DFT results

- trigonal Sc3Mg2Ag4 [P-3m1, No. 164]: r2SCAN average volume per atom 19.6 A^3/atom
- orthorhombic LaIrGeSi [Cmcm, No. 63]: r2SCAN average volume per atom 20.1 A^3/atom